Simulation summary

Compound, Symmetry, Case, Functional, Remark, ΔEf [eV per atom]
EuHLiTe, "P4/nmm, tetragonal", -, r²SCAN, -, -1.22
BaIrS2, "Cmcm, orthorhombic", -, r²SCAN, -, -1.30
ordered Ta0.5Nb0.5As2, "P2/c, monoclinic", "(2,2) superlattice", PBEsol, -, -0.56
AuFe2Pd3, "Cmmm, orthorhombic", -, GAM, doubtful: it includes the strain energy of another functional's geometry, -0.01
La4MgAgPb2, P4/mmm, 1 + 1 superlattice, OFR2, doubtful: it includes the strain energy of another functional's geometry, -0.45
AgCu2Pt, "P2/m, monoclinic", "(1,1) superlattice", PET-OMat-S (machine-learned potential), -, -0.01
MnPd2Si, "Cmcm, orthorhombic", -, r²SCAN, doubtful: it includes the strain energy of another functional's geometry, -0.57
L11 PtCu, R-3m, -, RPA@r2SCAN, -, -0.19
CaCu4O6Pb, "Pmm2, orthorhombic", "(1,1) superlattice", r²SCAN, -, -1.16
SrNiCuSi, P63mc, -, r²SCAN, -, -0.41
LaGaTe2, Pmn21, -, TPSS, -, -1.15
BaCa2CdInZn2, "R3m, rhombohedral", "(1,1) superlattice", PBEsol, -, -0.27
PdPtV6, "Pm-3, cubic", "(1,1) superlattice", PBEsol, -, -0.31
Ga4NdSb2Y, "P4/mmm, tetragonal", "(2,2) superlattice", SevenNet-l3i5 (machine-learned potential), -, -0.51
FeRuTa6, "Amm2, orthorhombic", "(1,1) superlattice", r²SCAN, -, -0.07
AuCs2CuSe2, "C2/m, monoclinic", -, SOGGA, doubtful: it includes the strain energy of another functional's geometry, -0.66